Calculated properties

[r2SCAN + SOC] monoclinic BiYO4 in P2/c, electrons: thermopower at 600 K for a doping level of 1e+18 cm⁻³ = -475 μV/K, thermopower at 600 K for a doping level of 1e+19 cm⁻³ = -280 μV/K, thermopower at 600 K for a doping level of 1e+20 cm⁻³ = -115 μV/K
[r2SCAN + SOC] tetragonal AlGaCu2Te4 in I-4, holes (remark: The undoped crystal's own electrons and holes change the coefficient by 10 μV/K or more up to 10¹⁸ per cm³ at 900 K, and the second set's often at heavier doping and lower temperature too. Those values hang on the gap, and on giving electrons and holes the same relaxation time. r2SCAN usually makes a gap too narrow. HSE06 gives these bands a gap of 1.39 eV): maximum S²σ/τ at 600 K for abs(S) ≥ 100 μV/K = 19 ×10¹⁰ W/(m K² s)
[DFT (r2SCAN)] orthorhombic TaGaMg2N4 in Pmn21: root-mean-square displacement of Mg along one axis at 298 K = 0.074 Å, root-mean-square displacement of Ga along one axis at 298 K = 0.065 Å, root-mean-square displacement of Ta along one axis at 298 K = 0.057 Å, root-mean-square displacement of N along one axis at 298 K = 0.071 Å
[DFT (r2SCAN)] AgCrTeO6 in Cc, at 600 K: 100 × F_cubic/F_harmonic at classical thermal displacements = 21, four-phonon scattering as a percentage of all scattering of heat-carrying phonons = 13, off-diagonal contribution to lattice thermal conductivity in percent = 15
[DFT (r2SCAN)] orthorhombic NiCaSi2 in Cmcm: root-mean-square Fermi velocity = 0.65 ×10⁶ m/s, ħω_ln = 20 meV, Allen–Dynes root-mean-square phonon frequency ω_2 = 25 meV, λ⟨ω²⟩ = 270 meV², phonon energy at 50% of the integrated e-ph coupling strength λ = 20 meV, phonon cutoff energy = 53 meV
[DFT (r2SCAN)] matlockite-type BaHCl: electronic part of the relative permittivity (ε_el) = 3.39, ε_0 − ε_∞ = 5.18, refr. index = 1.84, linear birefringence = 0.013, reflectance R (hν < E_g) = 0.088, α_e = 7.42 Å³ per formula unit
[DFT (r2SCAN)] hexagonal BiB3F12 in P63/m: strongest IR peak position = 889 cm-1, band strength A of the most intense IR absorption = 3131 km/mol, total IR intensity = 9182 km/mol, highest LO frequency of the IR-active modes = 1316 cm-1
[r2SCAN+rVV10] cubic In8As7P in F-43m, at 600 K: κ_ph = 10 W/(m K), k_L (no isotope scattering) = 10 W/(m K), lattice thermal conductivity κ_L for 100 nm grains = 4.0 W/(m K), lattice thermal diffusivity = 6.8 mm²/s, ρc_v = 1.47 MJ/(m³ K), anharmonic phonon line width in % of frequency (heat-capacity-weighted average) = 2.3
[DFT (r2SCAN)] trigonal Sr3Ga3Ge2TaO14 in P321: electron Fröhlich coupling constant = 2.59, conduction-band polaron binding energy = 141 meV, electron polaron effective mass = 0.78 m_e, mean LO phonon frequency ω_LO = 52 meV
[DFT (r2SCAN)] cubic YLa3O6 in Ia-3: highest phonon frequency ω_max = 551 cm-1, maximum ω_LO(Γ) = 551 cm-1, phonon band center = 268 cm-1, Debye temperature from the mean lattice vibrational frequency = 513 K, largest gap in the phonon spectrum = 76 cm-1, energy of zero-point lattice vibrations = 49.8 meV atom⁻¹
[DFT (r2SCAN)] K4PbO4 in P-1: root-mean-square displacement of K along one axis at 0 K = 0.063 Å, root-mean-square displacement of Pb along one axis at 0 K = 0.035 Å, root-mean-square displacement of O along one axis at 0 K = 0.071 Å
[r2SCAN+rVV10 and r2SCAN] orthorhombic MgBaTe2 in Pnma: electron Fröhlich coupling constant = 1.92, conduction-band polaron binding energy = 37 meV, electron polaron effective mass = 0.60 m_e, hole Fröhlich coupling constant = 2.93, h⁺ polaron binding energy = 58 meV, mean LO phonon frequency ω_LO = 19 meV
[DFT (r2SCAN)] In2Pd2O7 pyrochlore: vibrational free energy at 50 K = 71 meV atom⁻¹, vibrational free energy at 100 K = 70 meV atom⁻¹, vibrational free energy at 200 K = 62 meV atom⁻¹, vibrational free energy at 298 K = 48 meV atom⁻¹, vibrational free energy at 600 K = -32 meV atom⁻¹, vibrational free energy at 1000 K = -193 meV atom⁻¹
[HSE06 + SOC] orthorhombic AuNa2Sb in Cmcm, electrons: thermopower at 600 K for a doping level of 1e+18 cm⁻³ = -460 μV/K, thermopower at 600 K for a doping level of 1e+19 cm⁻³ = -293 μV/K, thermopower at 600 K for a doping level of 1e+20 cm⁻³ = -127 μV/K
[DFT (r2SCAN)] BaPdV2O8 in P-3, at 600 K: lattice thermal conductivity along the a axis within a single 100 nm grain = 1.6 W/(m K), κ_L ∥ b (within one 100 nm grain) = 1.6 W/(m K), phonon thermal conductivity in the c direction inside one 100 nm grain = 1.1 W/(m K)
[DFT (r2SCAN)] cubic MgSi23 in Pm-3n, at 600 K: frequency below which phonons contribute 50% of κ_L in 100 nm grains = 126 cm-1, frequency below which phonons contribute 90% of κ_L in 100 nm grains = 265 cm-1